Computed values

MACE-MPA-0 (machine-learned potential) predicts that RbKPdC2 [P3m1] has a V/N of 25.1 Å^3/atom. PBEsol predicts that orthorhombic IrRh [No. 59] has a V/N of 13.8 Å^3/atom.